Simulation summary

| compound | symmetry | functional | result |
|---|---|---|---|
| AlNiY₃S₇ | P6₃ | r2SCAN | electron DOS effective mass 7.0 mₑ; electron effective density of states (Nc) at room temperature 4.7e+20 per cm³; energy of the next same-spin conduction band above the lowest conduction band 0.00 eV; effective mass (holes) 2.6 mₑ; DOS effective mass m*_DOS (holes) 6.5 mₑ; 300 K effective density of valence-band states N_V 4.2e+20 per cm³ |
| Ta₂YCs₃O₈ | P3̄m1 | r2SCAN | electron DOS effective mass 0.47 mₑ; electron effective density of states (Nc) at room temperature 8.1e+18 per cm³; energy distance from the lowest conduction band to the next 0.05 eV; effective mass (holes) 4.5 mₑ; DOS effective mass m*_DOS (holes) 13 mₑ; 300 K effective density of valence-band states N_V 1.1e+21 per cm³ |
| AgCr2PaO8 | I-4m2 | r2SCAN | electron DOS effective mass 1.6 mₑ; electron effective density of states (Nc) at room temperature 4.9e+19 per cm³; energy of the next same-spin conduction band above the lowest conduction band 0.34 eV; energy separation to the opposite-spin conduction band minimum 0.05 eV; effective mass (holes) 2.7 mₑ; DOS effective mass m*_DOS (holes) 1.6 mₑ |
| USr₂KSe₅ | Immm | r2SCAN+rVV10 | electron DOS effective mass 8.1 mₑ; electron effective density of states (Nc) at room temperature 5.8e+20 per cm³; energy of the next same-spin conduction band above the lowest conduction band 0.00 eV; effective mass (holes) 0.95 mₑ; DOS effective mass m*_DOS (holes) 2.5 mₑ; 300 K effective density of valence-band states N_V 9.8e+19 per cm³ |
| RbSc(SO4)2 | P-3m1 | r2SCAN | electron DOS effective mass 2.0 mₑ; electron effective density of states (Nc) at room temperature 7.1e+19 per cm³; energy distance from the lowest conduction band to the next 0.28 eV; effective mass (holes) 4.4 mₑ; DOS effective mass m*_DOS (holes) 17 mₑ; 300 K effective density of valence-band states N_V 1.8e+21 per cm³ |
| CdSeF₆ | R3̄ | r2SCAN | electron DOS effective mass 2.5 mₑ; electron effective density of states (Nc) at room temperature 9.7e+19 per cm³; energy distance from the lowest conduction band to the next 1.19 eV; effective mass (holes) 1.9 mₑ; DOS effective mass m*_DOS (holes) 4.9 mₑ; 300 K effective density of valence-band states N_V 2.7e+20 per cm³ |
| IrCuF₆ | C2/c | r2SCAN | electron DOS effective mass 4.9 mₑ; electron effective density of states (Nc) at room temperature 2.7e+20 per cm³; energy of the next same-spin conduction band above the lowest conduction band 0.10 eV; energy separation to the opposite-spin conduction band minimum 2.39 eV; effective mass (holes) 8.9 mₑ; DOS effective mass m*_DOS (holes) 13 mₑ |
| PaBr4F | I4/m | r2SCAN+rVV10 | electron DOS effective mass 32 mₑ; electron effective density of states (Nc) at room temperature 4.5e+21 per cm³; energy distance from the lowest conduction band to the next 0.15 eV; effective mass (holes) 4.3 mₑ; DOS effective mass m*_DOS (holes) 7.7 mₑ; 300 K effective density of valence-band states N_V 5.4e+20 per cm³ |